Calculated properties

GaAlO$_{3}$ (R3c) ([0001] axis strained uniaxially by +3%) was studied in PBEsol, where its effective mass of electrons equals 0.32 m₀. Ni$_{2}$AlAs (Pmn2$_{1}$) was studied in MACE-MPA-0 (machine-learned potential) (remark: without LO-TO splitting), where its maximum zone-center phonon frequency (no LO-TO splitting) equals 313 cm-1. Within MACE-MPA-0 (machine-learned potential), B2 RuAl (Pm-3m) (-2% biaxial strain in the (001) plane) is found to have a strain energy of 13.98 meV/atom and an average in-plane stress (tensile positive) of -8.275 GPa. Within AM05, SrMg$_{2}$N$_{2}$ (P4mm) is found to have a K$_{0}$ of 76 GPa.